Simulation summary

1. W3MoS8 [P-6m2, no. 187], Ta atom occupying a W lattice site (site 1 of 2), 11.1% Ta-doped: r²SCAN+D3(BJ) lattice constant a 3.184 Å, lattice constant c 24.61 Å, mean distance from the doped site to its 6 nearest neighbours 2.436 Å, change in volume per atom 0.390 %
2. CdZn2S2Se [Imm2], neutral Cd-on-Zn antisite (next to 4 S), 30-atom cell, from the pure elements: PBEsol formation energy 0.38 eV